When PbSrTi2O6 (P4/mmm) is calculated with HSE06, the calculated direct gap Eg,dir is 2.788 eV. We ran HSE06@PBE on Cs4NaLiSb2Cl12 (I4/mmm) (-3% uniaxial strain along [001]) and found that its calculated direct gap Eg,dir is 1.841 eV.